| formula | space group | case | functional | remark | hole mass (harmonic mean over directions) [m_e] |
|---|---|---|---|---|---|
| rhombohedral ordered Cd$_{0.5}$Hg$_{0.5}$ZrS$_3$ | R32 | -0.8% biaxial strain in the (0001) plane | LDA | doubtful | 0.638 |